| compound | case | theory | remark | initial-state ΔBE(O 1s) vs. the O mean in the defect-free film [eV] | initial-state O 1s core-level binding energy shift relative to the same atom in the defect-free structure [eV] |
|---|---|---|---|---|---|
| amorphous form of InGaZnO4 | O atom (bonded to 1 In, 1 Ga and 1 Zn; 2.82 Å from the defect) at an O vacancy (charge 0; the missing O was bonded to 1 In, 1 Ga and 1 Zn; nearest metals In at 1.6 Å, Ga at 1.6 Å, Zn at 2.7 Å, Zn at 3.1 Å and Ga at 3.4 Å) | r²SCAN | not checked against measurements; a learned potential made the glass; with the core hole its sign may differ | 0.08 | 0.27 |